Crystal	System	Theory	Remark	ETS relative to the gas-phase reactant [eV]
the reaction Ru(dmpd)2* → Ru(CH3C(CH)CHC(CH2)CH3)(dmpd)* + H* on Ru(0001) precovered with 5.0 H per nm²	1.59 nm² cell, dmpd: 2,4-dimethylpentadienyl	RPBE//rev-vdW-DF2	the search may have missed a lower arrangement of the layer; any barrier to entering the layer is left out	1.48